{"formula": "α-cristobalite SiO2(101) with 4.9 single silanols per nm²", "case": "band of the rock of CH3 bonded to C (mixed with the twist of CH2 bonded to C and Mo; the higher in wavenumber of 2 such; one mode per cell) at the reacting site after the step O-MoCl4* + BEt3 → O-MoEtCl3* + BEt2Cl (earlier: MoCl5 binds at O-H and loses Cl as HCl), 1.6 nm² cell", "xc": "PBEsol", "remark": "not checked against measurements; the product may have lower forms", "infrared intensity per cell for polarization perpendicular to the surface [km/mol]": 0.0}
{"formula": "a-InGaZnO4 (6.9 OH/nm²)", "case": "band of the bend of OH bonded to two Zn (mixed with the bend of OH bonded to Ga and In; the lower in wavenumber of 2 such; one mode per cell) at the reacting site before the step O-H* + O-SiH2(NEt2)* → (O)2SiH2* + HNEt2 (earlier: SiH2(NEt2)2 binds at O-H and loses NEt2 as HNEt2), slab model with a cell area of 1.2 nm²", "xc": "PBEsol", "remark": "not checked against measurements; one small patch, and a learned potential made the glass", "infrared intensity per cell for polarization perpendicular to the surface [km/mol]": 0.2}
{"formula": "β-Si3N4(0001) with 6.0 NH2 and 6.0 NH per nm²", "case": "band of the bend of CH bonded to two C and Ru (the 5th highest in wavenumber of 7 such; one mode per cell) at the reacting site after the step Ru(chd)(CO)3 → Ru(chd)(CO)2* + CO (chd = 1,3-cyclohexadiene), 1.5 nm² cell", "xc": "PBEsol", "remark": "not checked against measurements; the product may have lower forms", "infrared intensity per cell for polarization perpendicular to the surface [km/mol]": 0.3}
{"formula": "Si(001)(2×1)-H", "case": "band of the bend of GeH bonded to two Si (mixed with the bend of H bonded to Ge and Si; the higher in wavenumber of 2 such; one mode per cell) at the reacting site after the step H* + H* → H2(g) (with both atoms from the first of two neighbouring top atoms that aren't dimerised (SiH-H and GeH-H); each site atom also has an outer H), slab model with a cell area of 2.4 nm²", "xc": "r2SCAN+rVV10", "remark": "not checked against measurements; the product may have lower forms", "infrared intensity per cell for polarization perpendicular to the surface [km/mol]": 0.0}
{"formula": "hydroxylated α-Al2O3(0001) slab bearing 15.3 bridging OH per square nanometer of surface", "case": "band of the bend of OH bonded to two Al (the 2nd highest in wavenumber of 3 such; 2 modes per cell) at the reacting site before the step O-H* + Si(nPr)Cl3 → O-Si(nPr)Cl2* + HCl, slab model with a cell area of 1.4 nm²", "xc": "PBEsol", "remark": "not checked against measurements; less sure, as it couples to atoms that were held", "infrared intensity per cell for polarization perpendicular to the surface [km/mol]": 6.0}
{"formula": "AlN(10-10), with one NH2 on each top Al and one H on each top N", "case": "band of the antisymmetric Al-N stretch of NH bonded to three Al (2 modes per cell) at the reacting site after the step N-H* + N-Hf(NH2)3* → (N)2Hf(NH2)2* + NH3 (earlier: HfCl4 binds at N-H and loses Cl as HCl, then NH3 replaces the grafted group's Cl with NH2, releasing HCl (three times)), 0.9 nm² cell", "xc": "PBEsol", "remark": "not checked against measurements; the product may have lower forms; less sure, as it couples to atoms that were held; rough, from few k-points", "IR intensity per cell summed over both in-plane directions [km/mol]": 260}
{"formula": "bare iridium (111) substrate", "case": "band of the rock of CH3 bonded to N (the 3rd highest in wavenumber of 3 such; one mode per cell) at the reacting site before the step NMe2* + H* → HNMe2 (earlier: HNMe2 dissociates at a bond to H), slab model with a cell area of 1.0 nm²", "xc": "rev-vdW-DF2", "remark": "not checked against measurements", "infrared intensity per cell for polarization perpendicular to the surface [km/mol]": 0.0}
{"formula": "bare molybdenum (110) substrate", "case": "band of the bend of CH bonded to two C and O (mixed with the C-C stretch of CH3 bonded to C; the lower in wavenumber of 2 such; one mode per cell) at the reacting site after the step AlMe2(OiPr) → AlMe(OiPr)* + Me*, slab model with a cell area of 1.1 nm²", "xc": "r2SCAN+rVV10", "remark": "not checked against measurements; the product may have lower forms", "infrared intensity per cell for polarization perpendicular to the surface [km/mol]": 0.3}